* a-La₂Si₂O₇, one H2O molecule, at rest in the lowest-energy site of one cell, centered 2 Å from the nearest atom of the pristine glass, shortest contact H–O 1.51 Å: r2SCAN+rVV10 (remark: a learned potential made the glass; bonds of the glass change; for the intact gas, which may also react with the glass) harmonic wavenumber ν̃ of the highest-frequency guest mode in a rigid glass matrix 3570 1/cm, rigid-host harmonic frequency ω of guest mode 2 (in descending order of frequency) 2680 1/cm, 3rd highest harmonic vibrational wavenumber of the guest in the rigid glass 1590 1/cm, guest harm. vib. freq. (4th highest, glass fixed) 1020 1/cm, guest harm. vib. freq. (5th highest, glass fixed) 750 1/cm, guest harm. vib. freq. (6th highest, glass fixed) 740 1/cm
* amorphous As2Se3, one H2O molecule, at one cell's lowest site, centred 3.02 Å from the nearest atom of the undisturbed glass, closest contact H to Se 2.50 Å, at rest: r2SCAN+rVV10 (remark: a learned potential made the glass) guest harm. vib. freq. (7th highest, glass fixed) 150 1/cm, guest harm. vib. freq. (8th highest, glass fixed) 100 1/cm, guest harm. vib. freq. (9th highest, glass fixed) 80 1/cm
* amorphous ZrSiO4, one Ne atom, at one cell's bottleneck, in a ring of 5 Zr, 4 Si and 9 O atoms, centred 2.06 Å from the nearest atom of the undisturbed glass, closest contact Ne to O 2.34 Å, at the transition state: r2SCAN+rVV10 (remark: a learned potential made the glass) harmonic wavenumber ν̃ of the highest-frequency guest mode in a rigid glass matrix 340 1/cm, rigid-host harmonic frequency ω of guest mode 2 (in descending order of frequency) 190 1/cm
* a-Na₂Si₂O₅, one He atom, at rest in the lowest-energy site of one cell, centered 2.87 Å from the nearest atom of the pristine glass, shortest contact He–Na 2.87 Å: r2SCAN+rVV10 (remark: a learned potential made the glass) harmonic wavenumber ν̃ of the highest-frequency guest mode in a rigid glass matrix 110 1/cm, rigid-host harmonic frequency ω of guest mode 2 (in descending order of frequency) 80 1/cm
* a-Y₂O₃, one He atom, at one cell's bottleneck, in a ring of 3 Y and 3 O atoms, centred 1.68 Å from the nearest atom of the undisturbed glass, closest contact He to O 2.08 Å, at the transition state: r2SCAN+rVV10 (remark: a learned potential made the glass; bonds of the glass change) harmonic wavenumber ν̃ of the highest-frequency guest mode in a rigid glass matrix 790 1/cm, rigid-host harmonic frequency ω of guest mode 2 (in descending order of frequency) 650 1/cm
* non-crystalline SiO₂ with 1 mol of OH per 6 mol of Si (simulation cell Si₃₆O₇₅H₆), one NO molecule, at one cell's bottleneck, in a ring of 10 Si and 10 O atoms, centred 2.34 Å from the nearest atom of the undisturbed glass, closest contact N to O 2.51 Å, at the transition state: r2SCAN+rVV10 (remark: the glass is a bond-switching model; the search can miss sites where the gas takes an electron or reacts) harmonic wavenumber ν̃ of the highest-frequency guest mode in a rigid glass matrix 1970 1/cm, rigid-host harmonic frequency ω of guest mode 2 (in descending order of frequency) 260 1/cm, 3rd highest harmonic vibrational wavenumber of the guest in the rigid glass 220 1/cm, guest harm. vib. freq. (4th highest, glass fixed) 110 1/cm, guest harm. vib. freq. (5th highest, glass fixed) 70 1/cm
* amorphous SiO_x network with stoichiometry x = 1.75 (represented by Si₄₀O₇₀), one HF molecule, at one cell's bottleneck, in a ring of 10 Si and 9 O atoms, centred 1.97 Å from the nearest atom of the undisturbed glass, closest contact H to O 1.49 Å, at the transition state: r2SCAN+rVV10 (remark: the glass is a bond-switching model) harmonic wavenumber ν̃ of the highest-frequency guest mode in a rigid glass matrix 3350 1/cm, rigid-host harmonic frequency ω of guest mode 2 (in descending order of frequency) 880 1/cm, 3rd highest harmonic vibrational wavenumber of the guest in the rigid glass 660 1/cm, guest harm. vib. freq. (4th highest, glass fixed) 350 1/cm, guest harm. vib. freq. (5th highest, glass fixed) 150 1/cm
* a-WO₃, one N2 molecule, at rest in the lowest-energy site of one cell, centered 2.98 Å from the nearest atom of the pristine glass, shortest contact N–O 2.84 Å: r2SCAN+rVV10 (remark: a learned potential made the glass; its cells are open ones, with large voids) harmonic wavenumber ν̃ of the highest-frequency guest mode in a rigid glass matrix 2500 1/cm, rigid-host harmonic frequency ω of guest mode 2 (in descending order of frequency) 200 1/cm, 3rd highest harmonic vibrational wavenumber of the guest in the rigid glass 110 1/cm, guest harm. vib. freq. (4th highest, glass fixed) 90 1/cm, guest harm. vib. freq. (5th highest, glass fixed) 70 1/cm, guest harm. vib. freq. (6th highest, glass fixed) 30 1/cm